Crystal & Space group & System & Theory & Remark & Result \\
\hline
Al$_{3}$CuAg$_{4}$ & P2/m & (110) slab, 12.3 Å thin film & HSEsol & - & density of states within about 0.2 eV of the Fermi energy 0.246 states/eV per atom \\
SnPdScLi & F$\bar{4}$3m & (110) slab, 9.1 Å thin film & PET-OMAD-S (machine-learned potential) & - & surface energy 1.17 J/m^2 \\
Fe4CoGe2 & R-3m & neutral Co-on-Fe antisite (next to 3 Co, 7 Fe and 4 Ge), 28-atom cell & DFT (PBEsol) & - & density of states within about 0.4 eV of the Fermi energy 0.619 states/eV per atom; spin polarisation of the electronic states near the Fermi level 1.50 %; total spin magnetic moment of the cell 34.33 μ_B; largest local magnetic moment (spin contribution) 2.373 μ_B \\
tavorite-type LiPVO$_{4}$F & - & Ge$_{P}$, 1 out of 4 & HISS & - & computed energy gap between occupied and unoccupied states 3.351 eV; total spin magnetic moment of the cell 7 μ_B; largest local magnetic moment (spin contribution) 1.651 μ_B \\
SnTi$_{2}$ & P6$_{3}$/mmc & Hf$_{Ti}$ (14-fold site), 1 out of 24 & vdW-DF-C09 & doubtful: it includes the strain energy of another functional's geometry & substitution energy 0.01 eV \\
orthorhombic W$_{2}$Mo$_{4}$RuIr & Pmmm & - & HSE06 hybrid DFT & - & volume per atom 15.1 Å^3/atom \\
MnS$_{2}$O$_{6}$F$_{2}$ & P$\bar{3}$ & two-dimensional (2D) nanosheet, 2 monolayers & LDA+U & - & largest local magnetic moment (spin contribution) 4.642 μ_B; directionally averaged hole effective mass (harmonic mean) 1.874 m_e \\
CrV$_{7}$ & I4/mmm & (100) slab, 6.2 Å thin film & r2SCAN+rVV10 & - & work function 4.99 eV \\
In$_{4}$PtSr & P2$_{1}$/m & neutral V$_{Pt}$, 24-atom cell, μ$_{i}$ = μ$_{i}$(pure element) & HSE06 hybrid DFT & doubtful: it includes the strain energy of another functional's geometry & ΔE$_{f}$ 2.34 eV \\
VTi$_{2}$Zr$_{2}$N$_{5}$ & R$\bar{3}$m & neutral Vac$_{Ti}$, calculated in a cell of 40 atoms & DFT (PBEsol) & - & density of states within about 0.4 eV of the Fermi energy 0.398 states/eV per atom \\
In$_{3}$S$_{4}$ & I4$_{1}$/amd & Ga$_{In}$ (6-fold site), 1 out of 12 & r2SCAN meta-GGA & - & substitution energy 0.25 eV \\
InPd$_{3}$ & Pm$\bar{3}$m & Cu$_{Pd}$, 1 out of 24 & r2SCAN meta-GGA & - & substitution energy 0.11 eV \\
Al$_{3}$InSc$_{3}$N$_{7}$ & Cm & neutral V$_{N}$ (site 1 of 7), 42-atom cell, μ$_{i}$ = μ$_{i}$(pure element) & SevenNet-l3i5+D3(BJ) (machine-learned potential) & - & ΔE$_{f}$ 3.06 eV \\
V$_{10}$Ge$_{7}$ & P$\bar{3}$1m & - & r2SCAN+SOC & - & density of states within about 0.4 eV of the Fermi energy 0.725 states/eV per atom \\
V$_{2}$Mg$_{3}$O$_{8}$ & R$\bar{3}$m & - & HSE06 hybrid DFT & - & volume per atom 11.1 Å^3/atom \\
Sn$_{4}$Pt$_{3}$ & R$\bar{3}$m & neutral V$_{Pt}$ (next to 1 Pt and 7 Sn), 28-atom host supercell, Sn-rich regime & LAK & doubtful: it includes the strain energy of another functional's geometry & ΔE$_{f}$ 0.67 eV \\
Pt$_{2}$SnO$_{6}$ & - & neutral V$_{O}$ (next to 3 Pt) in a sheet, calculated in a cell of 27 atoms & HSE06 hybrid DFT & doubtful & ionisation energy 8.09 eV \\
β-ThNa$_{2}$F$_{6}$ & - & (10$\bar{1}$0) slab, 15.6 Å thin film & r2SCAN+SOC & - & ionisation energy 8.17 eV \\
Sc$_{3}$PTe & P2$_{1}$/m & (010) slab, 3.9 Å thin film & r2SCAN meta-GGA & - & density of states within about 0.2 eV of the Fermi energy 0.897 states/eV per atom \\
InAl3As2Sb2 & P3m1 & (11-20) surface, 8.5 Å film & HSE06 hybrid DFT & - & ionisation energy 5.35 eV \\
TlBaAs & P3m1 & (11$\bar{2}$0) slab, 9.2 Å thin film & HISS+SOC & - & computed band gap 1.06 eV \\
Al$_{2}$GaSb$_{3}$ & Cc & (010) slab, 13.0 Å thin film & r2SCAN meta-GGA & - & surface energy 0.60 J/m^2 \\
Cd2SeS & P-4m2 & - & DFT (PBEsol) & - & volume per atom 26.5 Å^3/atom \\
BeCsF$_{3}$ & P2$_{1}$2$_{1}$2$_{1}$ & (100) slab, 4.8 Å thin film & HSE06 hybrid DFT & - & computed direct band gap 8.310 eV \\